Calculated properties

Co2ZnSn4 (R-3m) | optPBE-vdW | electronic density of states near the Fermi level (within about 0.2 eV): 0.509 states/eV per atom
triclinic Al2Ga2HgMgS6Se2 (P1, triclinic) | DFT-LDA (remark: doubtful: it includes the strain energy of another functional's geometry) | ΔH_mix relative to HgGaAlS3Se (P1) and MgGaAlS3Se (P1): -0.448 meV/atom